Calculated properties

At the vdW-DF-cx level, In3Rh2 (space group P-3m1, No. 164) (under 4 GPa) shows a V/N of 18.4 Å³ per atom.
According to PBEsol, Sc4Zr2ZnGaC2 (space group I4/mmm) has a polycrystalline shear wave velocity of 4.339 km s⁻¹ and an elastic-constant Debye temperature TD of 548.6 K.
At the HSE06 level, LaO2 (space group C2/m) shows a calculated band gap Eg of 5.31 eV.
According to LDA, mercury(II) molybdate (space group C2/c, No. 15) has a calculated band gap Eg of 2.15 eV.
According to rev-vdW-DF2, 1T-hafnium disulfide (+1.5% biaxial strain in (0001), no Poisson relaxation) has an E_strain of 4.875 meV atom⁻¹ and an average in-plane stress (tensile positive) of 2.377 GPa.
According to HSE12s, PbMn3 (space group P63/mmc, No. 194) (remark: without LO-TO splitting) has a highest optical phonon frequency at Γ of 182 1/cm.
According to PET-OMat-S (machine-learned potential), MnZn6CoN2 (space group I4/mmm) has a G_VRH of 22.12 GPa, a Hill-averaged Young's modulus of 60.81 GPa, an ω_max(Γ) of the simulation cell of 630.6 1/cm and a Poisson's ratio νH in the Hill approximation of 0.375.
At the r2SCAN level, SrBa3H6Br2 (space group Cm, No. 8) shows a ΔHf of -1.18 eV atom⁻¹.
According to HSE06, W3N2 (space group R-3m) has a calculated band gap Eg of 0.00 eV.
According to rigid-ion Morse (force field), Ruddlesden–Popper Sr3Ti2O7 (space group I4/mmm) (-0.8% biaxial strain in the (001) plane) has an E_strain of 1.132 meV atom⁻¹ and an average in-plane stress (tensile positive) of -1.768 GPa.
According to SevenNet-0 (machine-learned potential), InAl2NAs2 (space group I-4m2) (+1% biaxial strain in the (001) plane) has a V/N of 19.4 Å³ per atom.
According to rVV10, Bi3SbTe4S2 (space group Pm, No. 6) has a V/N of 32.4 Å³ per atom.
At the rev-vdW-DF2 level, SnSSe (space group Pmn21, No. 31) (remark: doubtful: it includes the strain energy of another functional's geometry) shows a ΔHf of -0.44 eV atom⁻¹.
According to PET-OMat-S (machine-learned potential), K2RhO2F (space group P-3m1) (remark: without LO-TO splitting) has a highest optical phonon frequency at Γ of 487 1/cm.
According to vdW-DF, Ba2AgAuO4 (space group C2/m) has a V/N of 19.3 Å³ per atom.
At the PBEsol level, Co3Rh3MoTi (space group P-4m2, No. 115) shows a calculated band gap Eg of 0.00 eV.